Calculated properties

Formula  Symmetry  System  Method  Remark  Substitution energy E_sub [eV]
gamma-Ti3O5  C2/c  B substituting for O (site 1 of 3), 1 in 20  SevenNet-0 (machine-learned potential)  -  6.6
Sc4AsS2  P21/m  Ge substituting for As, 1 in 4  HSE06  -  0.9
wurtz-stannite HgCu2SiS4  -  Fe substituting for Hg, substituted fraction x = 1/4  AM05  doubtful: it includes the strain energy of another functional's geometry  0.6
infinite-layer SrCuO2  P4/mmm  Bi substituting for Cu, 1 in 8  r2SCAN+SOC  -  0.8
Pb7S2Se3Te2  P-1  O substituting for Se (site 1 of 2), 1 in 6  MACE-MPA-0 (machine-learned potential)  -  -0.7
Au5Ta  Amm2, orthorhombic  Hf substituting for Ta, substituted fraction x = 1/6  WC  doubtful: it includes the strain energy of another functional's geometry  -1.4
BaGaSnH  P3m1  Bi substituting for Sn, 1 in 9  PET-MAD-S 1.6 (machine-learned potential)  -  -0.1
PtScRa2O6  Fm-3m, cubic  Ir substituting for Pt, substituted fraction x = 1/4  PBEsol  doubtful: the cells may be in different spin or electronic states, so their differences needn't come from the stated change  -1.6
cinnabar-type CdTe  P3121, trigonal  Rh substituting for Cd, substituted fraction x = 1/12  r2SCAN  -  1.8
MgInAlTe4  I-4  Hf substituting for In, 1 in 5  LAK  doubtful: it includes the strain energy of another functional's geometry  0.6
CuIr2O6  P42/mnm, tetragonal  S substituting for O (site 1 of 2), substituted fraction x = 1/24  SevenNet-0 (machine-learned potential)  -  2.2
Hf3Zr3C4N2  P-3m1  O substituting for N, 1 in 6  HSE06  -  -1.7